When GaSCl (space group No. 113) is calculated with DFT (PBE), the volume per atom is 30.0 A^3/atom. We ran HSE06 hybrid DFT on Tl2HgF4 (space group No. 139) and found that its formation enthalpy is -1.63 eV atom⁻¹. When Cs2NaGaF6 (space group No. 164) is calculated with HSE06 hybrid DFT, the computed band gap is 8.28 eV. When Cs4AgF5 (space group No. 79) is calculated with r2SCAN meta-GGA, the F2 release energy is 4.75 eV per molecule and the first-stage gravimetric F2 release capacity is 1.3 %. When Rb2Sn2O3 (space group C2/m) is calculated with DFT (PBE), the computed Eg (direct) is 1.55 eV. We ran r2SCANh on Ac2TiO2N2 (space group No. 139) and found that its computed band gap is 1.41 eV. When Cs2MgHgF6 (space group No. 225) is calculated with HSE06 hybrid DFT, the computed Eg (direct) is 5.04 eV, the density is 5.95 g/cm^3 and the signed distance to the hull of all other phases (positive above) is 11 meV atom⁻¹. We ran r2SCAN meta-GGA on Lu2Rh3Ge (space group No. 63) and found that its magnetic moment per atom is 0.00 μB per atom. We ran r2SCAN meta-GGA on Gd8O5N4H2 (space group No. 166) and found that its density is 8.39 g/cm^3, its signed distance to the hull of all other phases (positive above) is 67 meV atom⁻¹ and its energy of cohesion is 6.12 eV atom⁻¹. When LaCu12Be (space group No. 226) is calculated with r2SCAN+rVV10, the density is 8.30 g/cm^3, the signed distance to the hull of all other phases (positive above) is -12 meV atom⁻¹, the energy of cohesion is 4.22 eV atom⁻¹ and the density of states at the Fermi level is 0.35 per eV per atom. We ran DFT (PBEsol) on U3Ir4Ge4 (space group Immm) and found that its volume per atom is 17.9 A^3/atom. We ran HSE06 hybrid DFT on Cs2HgS2 (space group I4/mmm) and found that its computed band gap is 3.10 eV.